Simulation summary

SrZr(PO4)2 [P-1, no. 2], oxygen monovacancy, Wyckoff position 2i (0.31, 0.9, 0.58) by r²SCAN with HSE06 band edges (remark: further charges may be stable) → transition level (2+/0) above Ev 3.07 eV, transition level (2+/0) below Ec 3.03 eV
monoclinic ZrO2 [P2_1/c, no. 14], nitrogen-gallium pair (N_O–Ga_Zr) by PBE0 (remark: Ga_Zr–N_O(+6) may not be converged) → transition level (6+/4+) above Ev 0.78 eV
monoclinic HfO2 [P21/c], F on O's site next to Nb on Hf's site by HSE → double donor level (2+/+) above Ev 3.39 eV, double donor level (2+/+) below Ec 2.30 eV, donor level (+/0) above Ev 4.09 eV, donor level (+/0) below Ec 1.60 eV
hexagonal La2O3 [P-3m1, no. 164], vacancy-zirconium pair (V_La–Zr_La) by HSE (remark: the host may rearrange around Zr_La–v_La(+1); the host may rearrange around Zr_La–v_La(0)) → donor level (+/0) above Ev 0.79 eV, donor level (+/0) below Ec 4.52 eV
BaTe2F10 [C2/c, no. 15], hydrogen interstitial by HSE → transition level (+/-) above Ev 4.10 eV, transition level (+/-) below Ec 2.46 eV
SiSe2 [I-42d, no. 122], selenium self-interstitial by HSE (remark: further charges may be stable) → transition level (2+/0) above Ev 0.35 eV, transition level (2+/0) below Ec 2.93 eV, transition level (0/2-) above Ev 3.04 eV, transition level (0/2-) below Ec 0.23 eV
cubic Y2O3 [Ia-3, no. 206], oxygen-silicon pair (O_i–Si_Y) by r²SCAN (remark: the host may rearrange around Si_Y–O_i(+3)) → transition level (3+/+) above Ev 0.00 eV
skutterudite CoAs3, sulfur replacing arsenic by r²SCAN with HSE06 band edges (remark: further charges may be stable) → donor level (+/0) above Ev 0.59 eV, donor level (+/0) below Ec 0.02 eV
YScO3 [Pnma, no. 62], manganese replacing scandium by r²SCAN with HSE06 band edges (remark: further charges may be stable) → donor level (+/0) above Ev 2.83 eV, donor level (+/0) below Ec 3.50 eV, acceptor level (0/-) above Ev 3.41 eV, acceptor level (0/-) below Ec 2.92 eV
CuAu-ordered GaAlN2 [P-4m2], C on N's site by HSE → donor level (+/0) above Ev 0.48 eV, donor level (+/0) below Ec 3.69 eV, acceptor level (0/-) above Ev 1.33 eV, acceptor level (0/-) below Ec 2.84 eV
sillimanite (Al2SiO5) [Pnma, no. 62], oxygen monovacancy, Wyckoff 4c, x = 0.0, y = 0.25, z = 0.52 by DD-RSH-CAM (remark: further charges may be stable) → transition level (2+/0) above Ev 5.64 eV, transition level (2+/0) below Ec 3.91 eV
Na3Cd2AsO6 [C2/m, no. 12], oxygen monovacancy, Wyckoff position 4i (0.29, 0, 0.7) by r²SCAN with HSE06 band edges (remark: further charges may be stable) → double donor level (2+/+) above Ev 1.86 eV, double donor level (2+/+) below Ec 1.11 eV, donor level (+/0) above Ev 1.94 eV, donor level (+/0) below Ec 1.03 eV
InAsSe3 [Cmc2_1, no. 36], nitrogen replacing selenium, at (0, 0.42, 0.32), Wyckoff 4a by HSE → acceptor level (0/-) above Ev 0.01 eV, acceptor level (0/-) below Ec 1.21 eV
tetragonal LiBO2, boron monovacancy by HSE → triple acceptor level (2-/3-) above Ev 3.33 eV, triple acceptor level (2-/3-) below Ec 5.88 eV
BaLaAuSeS2 [Cmcm, no. 63], potassium replacing barium by r²SCAN+rVV10 with HSE06 band edges (remark: further charges may be stable) → acceptor level (0/-) above Ev 0.13 eV, acceptor level (0/-) below Ec 2.31 eV
InGaZnO4 [P2/m, no. 10], vacancy-tin pair (V_Ga–Sn_In), ordered alloy by HSE (remark: Sn_In–v_Ga(+2) can rearrange into a lower defect; the host may rearrange around Sn_In–v_Ga(+2); the host may rearrange around Sn_In–v_Ga(+1)) → double donor level (2+/+) above Ev 0.43 eV, double donor level (2+/+) below Ec 2.55 eV
tetragonal beta-Bi2O3, fluorine replacing oxygen, Wyckoff position 8e at (0.18, 0.21, 0.55) by HSE → donor level (+/0) above Ev 2.68 eV, donor level (+/0) below Ec 0.00 eV
wurtzite GaN, sulfur-arsenic pair (S_N–As_N) by HSE → double donor level (2+/+) above Ev 0.17 eV, double donor level (2+/+) below Ec 3.02 eV
BaPt2P3 [P2_1/c, no. 14], hydrogen interstitial by r²SCAN with HSE06 band edges → donor level (+/0) above Ev 0.46 eV, donor level (+/0) below Ec 0.01 eV
Mg4SnSe6 [Cc, no. 9], antisite tin on the magnesium sublattice, at (0.13, 0.1, 0.79), Wyckoff 4a by HSE (remark: further charges may be stable) → double donor level (2+/+) above Ev 0.81 eV, double donor level (2+/+) below Ec 1.87 eV, donor level (+/0) above Ev 1.02 eV, donor level (+/0) below Ec 1.67 eV
tetragonal SrZrO3, lithium replacing strontium by r²SCAN with HSE06 band edges (remark: further charges may be stable; The perfect crystal gains by a distortion that a defect or a carrier set off in another calculation, so it is probably unstable at 0 K, and these numbers are for the undistorted form) → acceptor level (0/-) above Ev 1.03 eV, acceptor level (0/-) below Ec 4.19 eV
Al7BN8 [Cm, no. 8], magnesium interstitial by r²SCAN with HSE06 band edges → double donor level (2+/+) above Ev 2.93 eV, double donor level (2+/+) below Ec 2.15 eV
InSiTe [R-3m, no. 166], tellurium monovacancy by r²SCAN+rVV10 with HSE06 band edges → acceptor level (0/-) above Ev 0.81 eV, acceptor level (0/-) below Ec 0.09 eV
Cu2CdGeTeS3 [Cm, no. 8], germanium monovacancy by r²SCAN with HSE06 band edges → double donor level (2+/+) above Ev 0.55 eV, double donor level (2+/+) below Ec 0.65 eV
alpha-Bi2O2(SeO3), tin replacing bismuth, Wyckoff 4c, x = 0.38, y = 0.25, z = 0.47 by r²SCAN+rVV10 with HSE06 band edges → transition level (+/-) above Ev 2.20 eV, transition level (+/-) below Ec 1.86 eV
CaY2ZrO6 [R3, no. 146], hydrogen interstitial by HSE → transition level (+/-) above Ev 4.06 eV, transition level (+/-) below Ec 2.17 eV
As2Se2S [C2/m, no. 12], selenium self-interstitial by r²SCAN+rVV10 with HSE06 band edges (remark: further charges may be stable) → transition level (2+/0) above Ev 0.14 eV, transition level (2+/0) below Ec 0.97 eV
oldhamite (CaS), lithium replacing calcium by DD-RSH-CAM (remark: further charges may be stable) → transition level (+/-) above Ev 0.76 eV, transition level (+/-) below Ec 3.47 eV
ZB InAs, arsenic self-interstitial by r²SCAN+rVV10 with HSE06 band edges → donor level (+/0) above Ev 0.42 eV, donor level (+/0) below Ec 0.00 eV
BaSb2Se4 [P2_1/c, no. 14], cobalt replacing antimony, Wyckoff position 4e at (0.4, 0.03, 0.59) by HSE → acceptor level (0/-) above Ev 0.01 eV, acceptor level (0/-) below Ec 1.64 eV
BaAgSF [P4/nmm, no. 129], antisite sulfur on the fluorine sublattice by r²SCAN with HSE06 band edges (remark: further charges may be stable) → acceptor level (0/-) above Ev 0.75 eV, acceptor level (0/-) below Ec 1.77 eV
h-BN [P6_3/mmc, no. 194], phosphorus interstitial by HSE → double acceptor level (-/2-) above Ev 4.94 eV, double acceptor level (-/2-) below Ec 0.58 eV